crystal & symmetry & case & functional & remark & result \\
\hline
MnTe & I4̄m2 & Bi_Te center, 1 out of 16 & r2SCAN & doubtful & net spin moment of the cell 1 μB \\
GaS & R-3m & Si substituting for S, 1 in 14 & LDA & doubtful: it includes the strain energy of another functional's geometry & substitution energy 3.34 eV \\
Ir₂FeMg & Fm3̄m & Va_Fe⁰ center, 32-site supercell & LDA & - & density of states within about 0.4 eV of the Fermi level 0.763 states/eV per atom; spin polarisation near the Fermi level 32.01 %; net spin moment of the cell 26.6 μB; largest spin moment on one atom 3.052 μB \\
Li2HfBr6 & P-31m & neutral Li vacancy, 27-atom cell, from the pure elements & HSE06+D3(BJ) & doubtful: it includes the strain energy of another functional's geometry & defect formation energy 4.90 eV \\
Au₄La & I4/mmm & (001) surface, 9.7 Å slab & TM & doubtful: it includes the strain energy of another functional's geometry & surface energy 1.06 J/m² \\
SrNi2Ge & P63/mmc & neutral Sr interstitial, 32-atom cell, from the pure elements & vdW-DF-cx & doubtful: it includes the strain energy of another functional's geometry & defect formation energy 2.56 eV \\
ZnCdMg₂Te₄ & R3m & - & MACE-MPA-0 (machine-learned potential) & - & lowest optical phonon at the zone centre (negative if imaginary) 24.54 cm⁻¹ \\
MgSc3Pd2 & P4/mmm & (110) surface, 9.5 Å film & HSE06 & - & work function 3.57 eV \\